Simulation summary

r2SCAN+rVV10 run on β-ZrF4(100) with one added ZrF4 unit, ligand transfer F* + Zn(C2H5)2 → C2H5* + ZnF(C2H5), which hands C2H5 to the added Zr atom (originally bonded to 6 F), 1.54 nm² cell finished: zero-point correction to the activation barrier (from the adsorbed state) = -0.02 eV, zero-point correction to the transition-state energy (relative to the separated reactants) = 0.01 eV, zero-point correction to the adsorption energy before reaction = 0.03 eV
r2SCAN+rVV10 run on β-Si3N4(0001) with 6.0 × 10¹⁴ F/cm² and 6.0 × 10¹⁴ NH/cm², etch step (*N)2SiF2 + CH3F(g) → (*N)SiF3 + *N(CH3) (CH3F breaking the Si-N back bond; once the site has reacted with 1 HF; the site also has a dative bond to *NH2), simulation cell of 1.50 nm² finished: zero-point correction to the activation barrier (from the adsorbed state) = -0.03 eV, zero-point correction to the transition-state energy (relative to the separated reactants) = 0.00 eV, zero-point correction to the adsorption energy before reaction = 0.03 eV, zero-point correction to the reaction energy (from the separated reactants to the product) = 0.10 eV
r2SCAN+rVV10 run on hydroxylated (101) surface of α-cristobalite SiO2, 4.9 OH nm⁻², all single silanols, reaction O-SiMe3* + [AlMe2(OiPr)]2 → O-Al2Me3(OiPr)2* + SiMe4 (inhibitor's displacement; following O-H* + SiMe3(NMe2) → O-SiMe3* + HNMe2; the grafted Si is bonded to one O of the surface), A = 1.63 nm² per surface cell (remark: the saddle covers only part of the step) finished: zero-point correction to the activation barrier (from the adsorbed state) = -0.02 eV, zero-point correction to the transition-state energy (relative to the separated reactants) = -0.01 eV
r2SCAN+rVV10 run on otherwise clean Si(001)-(2×1) surface whose top layer is Ge, reaction SbH* → Sb* + H* (decomposition of an adsorbed fragment; the group's H moves to a surface Ge atom that is bonded to its site) bridging neighbouring atoms of two dimers in one row (Ge and Ge), in-plane supercell area of 2.36 nm² finished: zero-point correction to the activation barrier = -0.06 eV
r2SCAN+rVV10 run on hydroxylated TiO2(001) (anatase), 4.7 terminal OH nm⁻², etch step *Ti + *OH + HCl(g) → *Ti-Cl + H2O(g) (HCl turning OH into H2O), surface area of 1.28 nm² per cell finished: zero-point correction to the activation barrier (from the adsorbed state) = 0.04 eV, zero-point correction to the transition-state energy (relative to the separated reactants) = 0.09 eV, zero-point correction to the adsorption energy before reaction = 0.05 eV, zero-point correction to the reaction energy (from the separated reactants to the separated products) = 0.05 eV
r2SCAN+rVV10 run on clean InAs(001) β2(2×4), reaction GaCl3(g) → GaCl2* + Cl* (dissociative adsorption; GaCl2 goes to the As atom and Cl to the In atom) at a threefold atom at the trench's edge and the dimer atom that it bears (bare In and bare As), A = 2.96 nm² per surface cell finished: zero-point correction to the activation barrier (from the adsorbed state) = -0.01 eV, zero-point correction to the transition-state energy (relative to the separated reactants) = 0.01 eV, zero-point correction to the adsorption energy before reaction = 0.02 eV, zero-point correction to the reaction energy (from the separated reactants to the product) = 0.01 eV
r2SCAN+rVV10 run on clean a-InGaZnO4 surface, etch step (*Br)(*OH)GaBr2 → the surface without it + GaBr3(g) (GaBr3 leaving; once the site has reacted with 3 HBr), at the Ga atom initially bonded to one O (1.93 Å) and three Br (2.28, 2.28, 2.39 Å), 1.93 Å bond cleaved, 1.16 nm² surface cell (remark: it's only for a move to another site; one patch of a glass that a learned potential made; the saddle may be that of another motion) finished: zero-point correction to the activation barrier = -0.04 eV
r2SCAN+rVV10 run on otherwise clean GaN(10-10), reaction SiH2Cl2(g) + NH2* → NH(SiH2Cl)* + HCl(g) (exchange with a surface group; the two bonds swap partners) at a surface Ga atom, a neighbouring N bears H, 1.32 nm² cell finished: zero-point correction to the activation barrier (from an intermediate) = -0.13 eV, zero-point correction to the transition-state energy (relative to the separated reactants) = -0.07 eV, zero-point correction to the adsorption energy before reaction = 0.09 eV, zero-point correction to the reaction energy (from the separated reactants to the separated products) = -0.10 eV
r2SCAN+rVV10 run on c(4×4)β reconstruction of clean AlAs(001), reaction Si2H6(g) → SiH3* + SiH3* (dissociative adsorption) at the two atoms of one dimer (bare As and bare As), central dimer of the block, 1.28 nm² supercell finished: zero-point correction to the activation barrier (from the adsorbed state) = -0.02 eV, zero-point correction to the transition-state energy (relative to the separated reactants) = 0.00 eV, zero-point correction to the adsorption energy before reaction = 0.02 eV
r2SCAN+rVV10 run on otherwise H-passivated Ge(001)-2×1 surface, reaction Cl* + H* → HCl(g) (recombinative desorption) at facing atoms of two dimer rows (Ge-Cl and Sn-H), A = 2.56 nm² per surface cell finished: zero-point correction to the activation barrier = -0.04 eV, zero-point correction to the reaction energy (to the separated products) = -0.03 eV
r2SCAN+rVV10 run on half-SH, half-H terminated Ge(100)-(2×1) surface (one of each per dimer, every SH on the same side of the row), etch step (*Ge)2(*GeH)Ge(SH) + HF(g) → (*Ge)(*GeH)GeF(SH) + *GeH (HF breaking the Ge-Ge back bond), starting bond lengths at the Ge site: S 2.26, Ge 2.45, Ge 2.46, Ge 2.50 Å, 1.28 nm² cell finished: zero-point correction to the activation barrier (from the adsorbed state) = -0.11 eV, zero-point correction to the transition-state energy (relative to the separated reactants) = -0.05 eV, zero-point correction to the adsorption energy before reaction = 0.06 eV, zero-point correction to the reaction energy (from the separated reactants to the product) = 0.00 eV
r2SCAN+rVV10 run on Ti(0001) with 0.8 I/nm² on the terrace, etch step *TiI3 + *I → TiI4(g) (the Ti is an adatom, and takes I from the terrace), surface area of 1.19 nm² per cell (remark: r2SCAN+rVV10's magnetism here may be an artefact) finished: zero-point correction to the activation barrier = -0.01 eV, zero-point correction to the reaction energy (to the separated products) = 0.00 eV
r2SCAN+rVV10 run on (10-10)-oriented LaCl3 surface, ligand transfer Cl* + Hacac → acac* + HCl, which hands acac to a top La atom (originally bonded to 8 Cl), surface area of 1.96 nm² per cell finished: zero-point correction to the activation barrier (from the adsorbed state) = -0.13 eV, zero-point correction to the transition-state energy (relative to the separated reactants) = -0.06 eV, zero-point correction to the adsorption energy before reaction = 0.07 eV, zero-point correction to the reaction energy (from the separated reactants to the separated products) = -0.11 eV
r2SCAN+rVV10 run on amorphous Si2N2O with NH2, OH and NH surface densities of 1.7, 3.4 and 3.4 nm⁻², respectively, etch step (*NH)2(*O)Si(OH) + HF(g) + H2O(g) → (*NH)(*O)SiF(OH) + *NH2 + H2O(g) (HF breaking the Si-N back bond, with H2O as the proton's relay), reacting Si: initial d(Si-O) = 1.62, 1.66 Å, d(Si-N) = 1.70, 1.73 Å, 1.73 Å bond broken, 1.18 nm² supercell (remark: one patch of a glass that a learned potential made; one site of one small amorphous model; the surface is metastable, as it has a lower form) finished: zero-point correction to the activation barrier (from the adsorbed state) = 0.03 eV, zero-point correction to the co-adsorption energy of both molecules before reaction = 0.12 eV
r2SCAN+rVV10 run on GaAs(100)-(2×2) terminated by As dimers each carrying one H, etch step *Ga + *AsH + HCl(g) + H2O(g) → *Ga-Cl + *AsH-H + H2O(g) (HCl splitting its H-Cl bond over Ga and AsH, with H2O as the proton's relay), surface area of 1.28 nm² per cell finished: zero-point correction to the activation barrier (from the adsorbed state) = 0.01 eV, zero-point correction to the transition-state energy (relative to the separated reactants) = 0.14 eV, zero-point correction to the co-adsorption energy of both molecules before reaction = 0.13 eV, zero-point correction to the reaction energy (from the separated reactants to the separated products) = 0.04 eV
r2SCAN+rVV10 run on bare Rh(111), reaction Et* → CH2=CH2* + H* (ligand's decomposition on a metal; following C2H6 → Et* + H), 0.99 nm² cell (remark: r2SCAN+rVV10's magnetism here may be an artefact) finished: zero-point correction to the activation barrier = -0.14 eV, zero-point correction to the reaction energy = -0.12 eV
r2SCAN+rVV10 run on clean Cu(111), reaction Cl* + SiH3* → SiH3Cl (ligand's removal by a reducing agent's fragment; following SiH3Cl → SiH3* + Cl*; the grafted Si is bonded to three Cu of the surface), A = 0.88 nm² per surface cell finished: zero-point correction to the activation barrier = 0.00 eV, zero-point correction to the reaction energy (to the separated products) = 0.05 eV
r2SCAN+rVV10 run on β-Ga2O3(010) with 5.8 terminal (μ1) OH and 5.8 bridging OH per nm², reaction O-H* + SiH3(NiPr2) → O-SiH3* + HNiPr2 (first ligand exchange), in-plane supercell area of 1.37 nm² (remark: other bonds change too) finished: zero-point correction to the activation barrier (from the adsorbed state) = 0.07 eV, zero-point correction to the transition-state energy (relative to the separated reactants) = 0.08 eV, zero-point correction to the reaction energy (from the separated reactants to the separated products) = 0.03 eV
r2SCAN+rVV10 run on amorphous HfO2 with 6.7 OH per nm², etch step *Hf + *OH + HCl(g) → *Hf-Cl + H2O(g) (HCl turning OH into H2O), 1.19 nm² cell (remark: one patch of a glass that a learned potential made; the saddle covers only a later part of the step) finished: zero-point correction to the activation barrier (from the start of the path) = 0.04 eV, zero-point correction to the transition-state energy (relative to the separated reactants) = 0.11 eV
r2SCAN+rVV10 run on clean ZnO(10-10) surface (wurtzite, B4), reaction ZnEt* → Zn* + Et* (further dissociation; following ZnEt2 → ZnEt* + Et*; the grafted Zn is bonded to one O of the surface), A = 1.34 nm² per surface cell finished: zero-point correction to the activation barrier = -0.06 eV, zero-point correction to the reaction energy = -0.03 eV
r2SCAN+rVV10 run on adsorbate-free bixbyite Y2O3(111), etch step (*Cl)2(*O)2(*OH)3YCl → the surface without it + YCl3(g) (YCl3 leaving; once the site has reacted with 3 HCl), simulation cell of 1.94 nm² (remark: it's only for a move to another site; the saddle may be that of another motion) finished: zero-point correction to the activation barrier = -0.02 eV
r2SCAN+rVV10 run on Ru(10-10) with 1.1 Cl per nm² on its terrace, etch step *RuO3 + *Cl → RuO3Cl(g) (the Ru is an adatom, and takes Cl from the terrace), 0.92 nm² cell (remark: r2SCAN+rVV10's magnetism here may be an artefact; the saddle may be that of another motion) finished: zero-point correction to the activation barrier = -0.01 eV
r2SCAN+rVV10 run on GaF3(01-12) at its fivefold site, ligand transfer F* + BCl3 → Cl* + BFCl2, which hands Cl to a top Ga atom (originally bonded to 5 F; already with 2 Cl in place of as many F), 2.01 nm² cell (remark: other bonds change too) finished: zero-point correction to the activation barrier (from the adsorbed state) = -0.03 eV, zero-point correction to the reaction energy (from the separated reactants to the separated products) = 0.02 eV
r2SCAN+rVV10 run on clean (110)-oriented GaAs surface, reaction PH3(g) → PH2* + H* (dissociative adsorption; PH2 goes to the Ga atom and H to the N atom) at two bonded surface atoms (bare Ga and bare N), A = 1.35 nm² per surface cell finished: zero-point correction to the activation barrier (from the adsorbed state) = -0.09 eV, zero-point correction to the transition-state energy (relative to the separated reactants) = -0.02 eV, zero-point correction to the adsorption energy before reaction = 0.08 eV, zero-point correction to the reaction energy (from the separated reactants to the product) = 0.13 eV